Simulation summary

Q: What does DFT-r2SCAN give for Ba2Cu2GaF12 in P-1?
A: The magnetization M is 0.00 μB per atom.

Q: What does r2SCAN+rVV10 give for TiVSe2I2 in Imm2?
A: The magnetization M is 0.50 μB per atom.